formula, space group, method, result
Pd5ZnAl2, "I4/mmm, #139", DFT-r2SCAN, field gradient Vzz (Al) -0.62 ×10²¹ V/m²; field gradient's asymmetry (Al) 0.00; quadrupole coupling size (Al) 2.18 MHz; highest NQR line (Al) 0.655 MHz
Ni8Si2Sb, "C2/m, #12", DFT-r2SCAN, field gradient Vzz (Si) -2.72 ×10²¹ V/m²; field gradient's asymmetry (Si) 0.50; field gradient Vzz (Sb) 17.2 ×10²¹ V/m²; field gradient's asymmetry (Sb) 0.42; quadrupole coupling size (Sb) 226 MHz; highest NQR line (Sb) 65.5 MHz
La2Mg4PdCu, "Amm2, #38", DFT-r2SCAN, field gradient Vzz (Pd) 14.5 ×10²¹ V/m²; field gradient's asymmetry (Pd) 0.36; quadrupole coupling size (Pd) 231 MHz; highest NQR line (Pd) 67.6 MHz; field gradient Vzz (Cu) 5.86 ×10²¹ V/m²; field gradient's asymmetry (Cu) 0.23
BaMgB2O5, "P21/c, #14", DFT-r2SCAN, field gradient Vzz (Ba) 10.7 ×10²¹ V/m²; field gradient's asymmetry (Ba) 0.80; quadrupole coupling size (Ba) 61.3 MHz; highest NQR line (Ba) 33.8 MHz; field gradient Vzz (Mg) 1.90 ×10²¹ V/m²; field gradient's asymmetry (Mg) 0.46
CoNi2InC, "P4/mmm, #123", DFT-r2SCAN, field gradient Vzz (Co) 0.27 ×10²¹ V/m²; field gradient's asymmetry (Co) 0.00; quadrupole coupling size (Co) 2.78 MHz; highest NQR line (Co) 0.595 MHz; field gradient Vzz (Ni) -2.12 ×10²¹ V/m²; field gradient's asymmetry (Ni) 0.22
SrLaFe2O6, "R32, #155", r2SCAN+U, field gradient Vzz (Sr) 2.17 ×10²¹ V/m²; field gradient's asymmetry (Sr) 0.00; quadrupole coupling size (Sr) 16.0 MHz; highest NQR line (Sr) 2.67 MHz; field gradient Vzz (La) 5.16 ×10²¹ V/m²; field gradient's asymmetry (La) 0.00
MgZr2TaN4, "P2/m, #10", DFT-r2SCAN, field gradient Vzz (Mg) 0.14 ×10²¹ V/m²; field gradient's asymmetry (Mg) 0.90; quadrupole coupling size (Mg) 0.683 MHz; highest NQR line (Mg) 0.184 MHz; field gradient Vzz (Ta) -6.95 ×10²¹ V/m²; field gradient's asymmetry (Ta) 0.07
ScHf7, "Immm, #71", DFT-r2SCAN, field gradient Vzz (Sc) 0.46 ×10²¹ V/m²; field gradient's asymmetry (Sc) 0.78; quadrupole coupling size (Sc) 2.46 MHz; highest NQR line (Sc) 0.493 MHz
BaBi4Cu3O12, "Im-3, #204", r2SCAN+U, field gradient Vzz (Ba) 0.00 ×10²¹ V/m²; field gradient Vzz (Bi) -1.92 ×10²¹ V/m²; field gradient's asymmetry (Bi) 0.00; quadrupole coupling size (Bi) 19.6 MHz; highest NQR line (Bi) 3.26 MHz; field gradient Vzz (Cu) -7.42 ×10²¹ V/m²
OsSbTe, P21/c, DFT-r2SCAN, field gradient Vzz (Sb) 33.8 ×10²¹ V/m²; field gradient's asymmetry (Sb) 0.26; quadrupole coupling size (Sb) 443 MHz; highest NQR line (Sb) 131 MHz; field gradient Vzz (Te) -11.5 ×10²¹ V/m²; field gradient's asymmetry (Te) 0.96
LaCuNb2O7Cl, "P4/mmm, #123", r2SCAN+U, field gradient Vzz (La) 3.70 ×10²¹ V/m²; field gradient's asymmetry (La) 0.00; quadrupole coupling size (La) 18.4 MHz; highest NQR line (La) 3.95 MHz; field gradient Vzz (Cu) 12.2 ×10²¹ V/m²; field gradient's asymmetry (Cu) 0.02
KNaCa2Bi2, "P4mm, #99", r2SCAN+rVV10, field gradient Vzz (K) -0.12 ×10²¹ V/m²; field gradient's asymmetry (K) 0.00; quadrupole coupling size (K) 0.175 MHz; highest NQR line (K) 0.087 MHz; field gradient Vzz (Na) -0.47 ×10²¹ V/m²; field gradient's asymmetry (Na) 0.00
SrLaMg2Ru, "P4/mmm, #123", DFT-r2SCAN, field gradient Vzz (Ru) 15.8 ×10²¹ V/m²; field gradient's asymmetry (Ru) 0.00; quadrupole coupling size (Ru) 176 MHz; highest NQR line (Ru) 52.8 MHz
Pt4Cu3Si, "I4/mmm, #139", DFT-r2SCAN, field gradient Vzz (Si) -0.74 ×10²¹ V/m²; field gradient's asymmetry (Si) 0.00
InBi2, "I4/mmm, #139", r2SCAN+rVV10, field gradient Vzz (In) 1.15 ×10²¹ V/m²; field gradient's asymmetry (In) 0.00; quadrupole coupling size (In) 21.6 MHz; highest NQR line (In) 3.59 MHz; field gradient Vzz (Bi) 17.5 ×10²¹ V/m²; field gradient's asymmetry (Bi) 0.00
Hf6AlN, "R-3, #148", DFT-r2SCAN, field gradient Vzz (Hf) -14.8 ×10²¹ V/m²; field gradient's asymmetry (Hf) 0.84; quadrupole coupling size (Hf) 1208 MHz; highest NQR line (Hf) 239 MHz; field gradient Vzz (Al) 0.86 ×10²¹ V/m²; field gradient's asymmetry (Al) 0.00
C2H6SeSCl2, "P21, #4", r2SCAN+rVV10, field gradient Vzz (Se) -92.2 ×10²¹ V/m²; field gradient's asymmetry (Se) 0.22; field gradient Vzz (S) -17.0 ×10²¹ V/m²; field gradient's asymmetry (S) 0.06; quadrupole coupling size (S) 28.6 MHz; highest NQR line (S) 14.3 MHz
malayaite (CaSnSiO5), -, DFT-r2SCAN, field gradient Vzz (Ca) 6.34 ×10²¹ V/m²; field gradient's asymmetry (Ca) 0.78; quadrupole coupling size (Ca) 6.25 MHz; highest NQR line (Ca) 1.25 MHz; field gradient Vzz (Sn) -18.3 ×10²¹ V/m²; field gradient's asymmetry (Sn) 0.12
C17H13ClN4O, "P-1, #2", r2SCAN+rVV10, field gradient Vzz (O) -13.5 ×10²¹ V/m²; field gradient's asymmetry (O) 0.81; quadrupole coupling size (O) 8.33 MHz; highest NQR line (O) 2.27 MHz; field gradient Vzz (Cl) 34.9 ×10²¹ V/m²; field gradient's asymmetry (Cl) 0.13
Sr6As2PSe, "P21/c, #14", r2SCAN+rVV10, field gradient Vzz (Se) 5.06 ×10²¹ V/m²; field gradient's asymmetry (Se) 0.99
Y3Ru4Ga4, "I-43m, #217", DFT-r2SCAN, field gradient Vzz (Y) -13.4 ×10²¹ V/m²; field gradient's asymmetry (Y) 0.00; field gradient Vzz (Ru) -4.37 ×10²¹ V/m²; field gradient's asymmetry (Ru) 0.00; quadrupole coupling size (Ru) 48.6 MHz; highest NQR line (Ru) 14.6 MHz
Ca2Au5Zn12, "R-3m, #166", DFT-r2SCAN, field gradient Vzz (Ca) -0.25 ×10²¹ V/m²; field gradient's asymmetry (Ca) 0.00; quadrupole coupling size (Ca) 0.246 MHz; highest NQR line (Ca) 0.053 MHz
InGa2SnS6, "C2/c, #15", DFT-r2SCAN, field gradient Vzz (In) -8.58 ×10²¹ V/m²; field gradient's asymmetry (In) 0.23; quadrupole coupling size (In) 160 MHz; highest NQR line (In) 26.6 MHz; field gradient Vzz (Ga) -1.88 ×10²¹ V/m²; field gradient's asymmetry (Ga) 0.98
V2MoMn3, P4/mmm, DFT-r2SCAN, field gradient Vzz (V) -0.17 ×10²¹ V/m²; field gradient's asymmetry (V) 0.00; quadrupole coupling size (V) 0.208 MHz; highest NQR line (V) 0.045 MHz; field gradient Vzz (Mo) 1.11 ×10²¹ V/m²; field gradient's asymmetry (Mo) 0.00